Computed values

Calculations on a WS2/α-In2Se3 heterostructure (monolayer on polar monolayer) (√7×√7 on 2×2 cells, rotated by 19°, the polar layer strained to fit, the polar layer's dipole towards WS2, which lies on its fourfold side) with r2SCAN+rVV10 (remark: not checked against measurements) yield a conduction band offset of WS2 relative to the polar layer of 0.552 eV and an E_CBM(WS2) − E_vac(below the polar layer) of -5.260 eV.